Ce(IO3)2F2 [Pna21] was studied in DFT-r2SCAN, where its B/G ratio equals 2.89, its longitudinal speed of sound equals 3.63 km s⁻¹, its sound velocity vT (shear mode) equals 1.76 km s⁻¹, its Debye-averaged speed of sound equals 1.98 km s⁻¹, its θD equals 238 K and its κL,min equals 0.65 W/mK.
Within DFT-r2SCAN, HfZr4N5 [I4/m] (remark: metallic, and in good metals electrons carry most of the heat) is found to have a B/G ratio of 1.70, a longitudinal speed of sound of 7.48 km s⁻¹, a sound velocity vT (shear mode) of 4.29 km s⁻¹, a Debye-averaged speed of sound of 4.77 km s⁻¹, a θD of 620 K and a κL,min of 1.7 W/mK.
Within DFT-r2SCAN, Zr₈Cu [No. 139] (remark: metallic, and in good metals electrons carry most of the heat) is found to have a B/G ratio of 4.45, a longitudinal speed of sound of 4.21 km s⁻¹, a sound velocity vT (shear mode) of 1.75 km s⁻¹, a Debye-averaged speed of sound of 1.98 km s⁻¹, a θD of 211 K and a κL,min of 0.55 W/mK.
Within r2SCAN+rVV10, barium monoxide [No. 223] is found to have a B/G ratio of 7.51, a longitudinal speed of sound of 3.66 km s⁻¹, a sound velocity vT (shear mode) of 1.23 km s⁻¹, a Debye-averaged speed of sound of 1.40 km s⁻¹, a θD of 131 K and a κL,min of 0.34 W/mK. When BaO (rock salt, Fm-3m) is measured, the longitudinal speed of sound is 4.523 km/s (298 K, adiabatic, Hill average of single-crystal constants, ultrasonic pulse), the transverse speed of sound is 2.436 km/s (single crystal, 298 K, Hill average from single-crystal constants, ultrasonic pulse) and the Debye temperature is 291.6 K (298 K, from elastic constants, Hill average of single-crystal constants).
Ca2Ni2Ge [Fdd2] was studied in DFT-r2SCAN (remark: metallic, and in good metals electrons carry most of the heat), where its B/G ratio equals 2.28, its longitudinal speed of sound equals 4.78 km s⁻¹, its sound velocity vT (shear mode) equals 2.51 km s⁻¹, its Debye-averaged speed of sound equals 2.81 km s⁻¹, its θD equals 313 K and its κL,min equals 0.76 W/mK.
BaMg9Pt2 [I41/amd] was studied in DFT-r2SCAN (remark: metallic, and in good metals electrons carry most of the heat), where its B/G ratio equals 2.40, its longitudinal speed of sound equals 4.03 km s⁻¹, its sound velocity vT (shear mode) equals 2.08 km s⁻¹, its Debye-averaged speed of sound equals 2.33 km s⁻¹, its θD equals 247 K and its κL,min equals 0.58 W/mK.
Within DFT-r2SCAN, CaVTeO6 [P-31c] is found to have a B/G ratio of 2.26, a longitudinal speed of sound of 6.21 km s⁻¹, a sound velocity vT (shear mode) of 3.27 km s⁻¹, a Debye-averaged speed of sound of 3.66 km s⁻¹, a θD of 467 K and a κL,min of 1.3 W/mK.
Within DFT-r2SCAN, La2Au3InGa4 [P-4m2] (remark: metallic, and in good metals electrons carry most of the heat) is found to have a B/G ratio of 2.36, a longitudinal speed of sound of 3.86 km s⁻¹, a sound velocity vT (shear mode) of 2.01 km s⁻¹, a Debye-averaged speed of sound of 2.25 km s⁻¹, a θD of 241 K and a κL,min of 0.57 W/mK.
Within r2SCAN+rVV10, VWTe₄ [No. 8] (remark: metallic, and in good metals electrons carry most of the heat) is found to have a B/G ratio of 1.87, a longitudinal speed of sound of 3.08 km s⁻¹, a sound velocity vT (shear mode) of 1.72 km s⁻¹, a Debye-averaged speed of sound of 1.92 km s⁻¹, a θD of 195 K and a κL,min of 0.42 W/mK.
Within DFT-r2SCAN, Na₂Ca₃Al₂F₁₄ [No. 199] is found to have a B/G ratio of 2.13, a longitudinal speed of sound of 5.77 km s⁻¹, a sound velocity vT (shear mode) of 3.10 km s⁻¹, a Debye-averaged speed of sound of 3.46 km s⁻¹, a θD of 443 K and a κL,min of 1.2 W/mK.
Within DFT-r2SCAN, BaSr₃ [No. 166] (remark: metallic, and in good metals electrons carry most of the heat) is found to have a B/G ratio of 1.55, a longitudinal speed of sound of 2.62 km s⁻¹, a sound velocity vT (shear mode) of 1.54 km s⁻¹, a Debye-averaged speed of sound of 1.71 km s⁻¹, a θD of 132 K and a κL,min of 0.21 W/mK.
Within DFT-r2SCAN, HfZrZn [No. 107] (remark: metallic, and in good metals electrons carry most of the heat) is found to have a B/G ratio of 1.94, a longitudinal speed of sound of 4.51 km s⁻¹, a sound velocity vT (shear mode) of 2.49 km s⁻¹, a Debye-averaged speed of sound of 2.77 km s⁻¹, a θD of 304 K and a κL,min of 0.72 W/mK.
Within DFT-r2SCAN, La₄CoNi₃ [No. 25] (remark: metallic, and in good metals electrons carry most of the heat) is found to have a B/G ratio of 4.05, a longitudinal speed of sound of 3.03 km s⁻¹, a sound velocity vT (shear mode) of 1.31 km s⁻¹, a Debye-averaged speed of sound of 1.47 km s⁻¹, a θD of 155 K and a κL,min of 0.39 W/mK.
Within DFT-r2SCAN, LaPt₂SnSi [No. 129] (remark: metallic, and in good metals electrons carry most of the heat) is found to have a B/G ratio of 3.29, a longitudinal speed of sound of 4.10 km s⁻¹, a sound velocity vT (shear mode) of 1.91 km s⁻¹, a Debye-averaged speed of sound of 2.15 km s⁻¹, a θD of 234 K and a κL,min of 0.59 W/mK.
Mg₂Zn₂Al [No. 127] was studied in DFT-r2SCAN (remark: metallic, and in good metals electrons carry most of the heat), where its B/G ratio equals 2.01, its longitudinal speed of sound equals 5.22 km s⁻¹, its sound velocity vT (shear mode) equals 2.85 km s⁻¹, its Debye-averaged speed of sound equals 3.18 km s⁻¹, its θD equals 361 K and its κL,min equals 0.88 W/mK.
monoclinic sodium dodecahydro-closo-dodecaborate was studied in DFT-r2SCAN, where its B/G ratio equals 2.06, its longitudinal speed of sound equals 4.33 km s⁻¹, its sound velocity vT (shear mode) equals 2.35 km s⁻¹, its Debye-averaged speed of sound equals 2.62 km s⁻¹, its θD equals 364 K and its κL,min equals 1.1 W/mK.